Computed values

[r²SCAN] Sc2PuS4 (Cmcm): formation energy from the elements = -2.21 eV/atom
[r²SCAN] tetragonal Ca₂CsF₇Na₂ (I4/mmm): formation energy from the elements = -3.56 eV/atom
[r²SCAN] orthorhombic Ba₆O₁₆Rh₅ (Cmce): formation energy from the elements = -1.96 eV/atom
[r²SCAN] tetragonal CaPd₂Y (P4/mmm): formation energy from the elements = -0.81 eV/atom